First-principles data

Within r²SCAN, TiNbB4 (0001) (P6/mmm) (remark: on the Ti side of (0001), with the saddle 0.76 eV below the gas) is found to have an activation barrier Ea for dissociative adsorption of NH3(g) calculated with the r2SCAN functional of 0.00 eV.
SrCu4Si (110) (Cmmm) was studied in r²SCAN (remark: on the SrCu side of (110), with the saddle 0.02 eV below the gas), where its activation barrier Ea for dissociative adsorption of NH3(g) calculated with the r2SCAN functional equals 0.00 eV.
Within r²SCAN, Er5NiS4 (001) (I4/m) (remark: on (001), with the saddle 0.42 eV below the gas) is found to have an activation barrier Ea for dissociative adsorption of NH3(g) calculated with the r2SCAN functional of 0.00 eV.
Within r²SCAN, the (110) surface of Mn2VGa (Fm-3m) (remark: on (110), with the saddle 0.11 eV below the gas) is found to have an activation barrier Ea for dissociative adsorption of NH3(g) calculated with the r2SCAN functional of 0.00 eV.
Er4Ni3Si (001) (Pmm2) was studied in r²SCAN (remark: on the first side of (001), with the saddle 0.24 eV below the gas), where its activation barrier Ea for dissociative adsorption of NH3(g) calculated with the r2SCAN functional equals 0.00 eV.
Within r²SCAN, the (001) surface of Ce3GeTe2 (C2/m) (remark: on (001), with the saddle 0.09 eV below the gas) is found to have an activation barrier Ea for dissociative adsorption of NH3(g) calculated with the r2SCAN functional of 0.00 eV.
Within r²SCAN, L21 Ni2NbGa (110) (remark: on (110), with the saddle 0.45 eV below the gas) is found to have an activation barrier Ea for dissociative adsorption of NH3(g) calculated with the r2SCAN functional of 0.00 eV.
Within r²SCAN, the (101) surface of Sc3InS (Pnma) (remark: on (101), with the saddle 0.47 eV below the gas) is found to have an activation barrier Ea for dissociative adsorption of NH3(g) calculated with the r2SCAN functional of 0.00 eV.